First-principles data

At the r2SCAN meta-GGA level, GdCu₂O₄ (No. 88) shows a N(E) within ~0.4 eV of E_F of 0.228 states/eV per atom, an electron spin polarization in an energy window around E_F of 88.49 % and a largest local magnetic moment (spin contribution) of 6.957 Bohr magnetons.
At the HSE06 hybrid DFT level, a neutral rhodium monovacancy (V_Rh) (site 1 of 3) in Y₄Rh₃Pt (No. 123) (32-atom host supercell) shows a N(E) within ~0.4 eV of E_F of 0.439 states/eV per atom.
According to HSE06 hybrid DFT, Pd substituting for Cu (site 2 of 3) in Co2NiCu3Al6 (Cm) (1 in 9) has a N(E) within ~0.4 eV of E_F of 0.211 states/eV per atom and an electron spin polarization in an energy window around E_F of -13.54 %.
At the DFT-LDA level, NiAs-type TiSe shows a N(E) within ~0.4 eV of E_F of 0.723 states/eV per atom.
At the GGA-PBEsol level, an iridium-for-cobalt substitution (Ir_Co) (site 2 of 2) in Co₃Pd₅ (No. 123) (with 8.33% iridium) shows a N(E) within ~0.4 eV of E_F of 1.179 states/eV per atom, an electron spin polarization in an energy window around E_F of -57.78 %, a net spin magnetization integrated over the cell of 28.09 Bohr magnetons and a largest local magnetic moment (spin contribution) of 2.030 Bohr magnetons.
At the GGA-PBEsol level, FeCoAu₄ (No. 6) shows a N(E) within ~0.4 eV of E_F of 0.707 states/eV per atom, an electron spin polarization in an energy window around E_F of -57.04 % and a largest local magnetic moment (spin contribution) of 2.999 Bohr magnetons.
At the GGA-PBEsol level, a neutral indium-on-germanium antisite defect (In_Ge) (site 3 of 3) in ordered BaIn₀.₅Ga₁.₅Ge₂ (No. 115) (30-atom host supercell) shows a N(E) within ~0.4 eV of E_F of 0.323 states/eV per atom.
According to r2SCAN meta-GGA, an yttrium-for-calcium substitution (Y_Ca) in CaScNi₂Al₄ (No. 38) (1/4 substitution) has a N(E) within ~0.4 eV of E_F of 0.455 states/eV per atom.